Simulation summary

Task: estimate the PET-OMat-S (machine-learned potential) result for W replacing Ni in L12 MnNi₃ (on 1 of 24 sublattice sites).
Answer: substitution energy 0.69 eV

Q: What does PBEsol+DMFT give for a (0 1 0) slab of Li₂NiO₃ [C2/m] (slab thickness = 12.6 Å)?
A: The largest lasting moment of a d shell in the paramagnet is 0.834 μB, the largest instantaneous moment of a d shell is 1.402 μB and the mass enhancement of the quasiparticles is 3.246.

Task: estimate the AM05 result for V₄AgTe₈ [I-4m2].
Answer: density of states within about 0.4 eV of the Fermi level 0.596 states/eV per atom, spin polarisation near the Fermi level 15.52 % and largest spin moment on one atom 1.542 μB

Task: estimate the HSE06 result for Sn replacing P in hexagonal tricopper phosphide (on 1 of 6 sublattice sites).
Answer: substitution energy 1.03 eV

Q: What does BEEF-vdW give for Ba replacing Sr in SrRuIr₂Ga₄ [R-3m] (on 1 of 4 sublattice sites)?
A: The density of states within about 0.4 eV of the Fermi level is 0.433 states/eV per atom.

Task: estimate the HLE16 result for UPbO4 [Pbcm].
Answer: theoretical widest gap near the Fermi level 1.154 eV and theoretical gap between filled and empty levels 1.154 eV

Task: estimate the r²SCAN+rVV10 result for an atomically thin sheet of Co₃NiO₈ [R-3m] (1 layer thick).
Answer: work function 8.15 eV

Task: estimate the r2SCAN result for IrSbTe [Pca2₁] (remark: doubtful).
Answer: hole mass (harmonic mean over directions) 0.292 m_e

Task: estimate the mBEEF result for K₂AuI₂Br₃ [P1] (remark: doubtful: it includes the strain energy of another functional's geometry).
Answer: energy of mixing from K2AuI5 and K2AuBr5 in the C2/m structure 4.245 meV/atom

Task: estimate the optPBE-vdW result for Rh3Cu5 [R-3m].
Answer: density of states within about 0.4 eV of the Fermi level 0.916 states/eV per atom

Q: What does r2SCAN give for Sr₃LiAu₂Sn₃ [R32]?
A: The density of states within about 0.4 eV of the Fermi level is 0.313 states/eV per atom.

Q: What does r2SCAN give for neutral O at an interstitial site in In₂Ga₂AlN₅ [Cm] (supercell of 30 atoms)?
A: The largest shift of a host atom is 0.676 Å.

Q: What does PBEsol give for a (10-10) slab of Rb₂CdSnCl₆ [R-3] (slab thickness = 6.6 Å)?
A: The ionization energy is 5.60 eV.

Task: estimate the rev-vdW-DF2 result for a (0 0 1) slab of IrGeSe [P2₁] (slab thickness = 14.2 Å).
Answer: work function 4.92 eV

Task: estimate the r2SCAN result for Mo [Im-3m].
Answer: density of states within about 0.4 eV of the Fermi level 0.636 states/eV per atom

Task: estimate the PBEsol result for Ba₅Mg₄In₄ [C2/m] (remark: doubtful: it relaxed to a cell whose proportions differ from the given one's by over 8%).
Answer: theoretical band gap 0.00 eV

Q: What does r²SCAN0 give for Rh replacing Ag in silver aluminium oxide [Pna2₁] (on 1 of 8 sublattice sites)?
A: The theoretical gap between filled and empty levels is 2.042 eV, the net spin moment of the cell is 2 μB and the largest spin moment on one atom is 1.601 μB.

Q: What does r2SCAN give for a (11-20) slab of Rh₂Co₃Ni [P3m1] (slab thickness = 6.4 Å)?
A: The net moment is 1.40 μB/atom.

Q: What does MACE-MPA-0 (machine-learned potential) give for a (1 1 0) slab of α-cerium dicarbide (slab thickness = 7.9 Å)?
A: The surface energy is 0.84 J/m2.

Task: estimate the r2SCAN result for a (1 0 1) slab of Rb₂NiBr₄Cl₂ [I4/mmm] (slab thickness = 11.6 Å).
Answer: surface energy 0.10 J/m2

Task: estimate the HSE06 result for a (1 0 0) slab of Y₃InS [Cmcm] (slab thickness = 7.8 Å).
Answer: density of states within about 0.2 eV of the Fermi level 0.585 states/eV per atom

Task: estimate the optB88-vdW result for a neutral S-on-Te antisite (site 2 of 3) in Nb₂W₂S₅Te₃ [P3m1] (supercell of 36 atoms).
Answer: density of states within about 0.4 eV of the Fermi level 0.454 states/eV per atom

Task: estimate the HSE06 result for Zr₂PdNiCu₂Ga₂ [P-4m2].
Answer: density of states within about 0.4 eV of the Fermi level 0.286 states/eV per atom

Task: estimate the r2SCAN result for Mg₃Y₃CuZn₂ [P-62m].
Answer: energy of formation -0.30 eV/atom

Task: estimate the PBEsol result for W substituting for Ta in Na2LiTaS4 [P-42m] (1 in 4).
Answer: theoretical widest gap near the Fermi level 2.541 eV and theoretical gap between filled and empty levels 0.000 eV

Task: estimate the HSE06 result for a (1 1 0) slab of Co₃Pt₂Al [P4/mmm] (slab thickness = 7.6 Å).
Answer: work function 4.57 eV

Task: estimate the HSE06 result for La replacing Ba in Ba₄Ca₅ [I4/mmm] (on 1 of 12 sublattice sites).
Answer: substitution energy 0.51 eV

Task: estimate the r2SCAN result for Nb₂Cu [I4/mcm].
Answer: density of states within about 0.2 eV of the Fermi level 0.817 states/eV per atom

Q: What does HISS give for CsLi₂Sb [Pmmn]?
A: The theoretical widest gap near the Fermi level is 1.630 eV and the theoretical gap between filled and empty levels is 1.630 eV.

Q: What does PBEsol give for Al₅Sb₃Se₃ [Pmm2]?
A: The volume is 28.1 Å³/atom.

Q: What does r2SCAN give for Ti6InGaSe [F-43m]?
A: The energy of formation is -0.38 eV/atom.

Task: estimate the r²SCAN+D3(BJ) result for As substituting for Ta (site 2 of 2) in 6R-TaS2 [R3m] (1 in 8).
Answer: substitution energy 4.39 eV